DFT (PBEsol) gives ordered HfGe0.5Si0.5O4 (I-4, tetragonal) (remark: doubtful) a m_h* (harmonic average over directions) of 1.453 mₑ.
DFT (PBE) predicts that ordered YSc0.5In0.5N2 (R3m, rhombohedral) has a m_h* (harmonic average over directions) of 0.439 mₑ.
DFT (PBE) predicts that LaSnAlTiO6 (F-43m, cubic) (+1% uniaxial strain along [111]) (remark: doubtful: the cell's symmetry or starting geometry may have kept it from a lower structure) has a m_h* (harmonic average over directions) of 0.886 mₑ, an energy relative to the unstrained structure of 0.909 meV per atom and a tension-positive uniaxial stress of 2.764 GPa.
DFT (PBEsol) gives Sr2TiSnO6 (I4/m, tetragonal) (+1% biaxial strain in the (001) plane) (remark: doubtful) a m_h* (harmonic average over directions) of 1.701 mₑ.
DFT (PBEsol) gives Y2NBr3 (Ibam, orthorhombic) (at 4.5 GPa) a m_h* (harmonic average over directions) of 0.588 mₑ.
DFT (PBE) gives InGaAlP3 (Imm2, orthorhombic) (+2% biaxial strain in the (001) plane) a m_h* (harmonic average over directions) of 0.221 mₑ, an energy relative to the unstrained structure of 6.225 meV per atom and a mean biaxial stress (tension positive) of 2.116 GPa.
DFT (LDA) gives a sheet of InS (+3.2% uniaxial strain in its plane, at right angles to a shortest lattice vector) (remark: doubtful) a m_h* (harmonic average over directions) of 3.437 mₑ.
DFT (PBE) gives ordered Sn0.5Ge0.25Si0.25O2 (P2/m, monoclinic) (+0.75% biaxial strain in the (001) plane) a m_h* (harmonic average over directions) of 1.525 mₑ, an energy relative to the unstrained structure of 1.163 meV per atom and a mean biaxial stress (tension positive) of 2.362 GPa.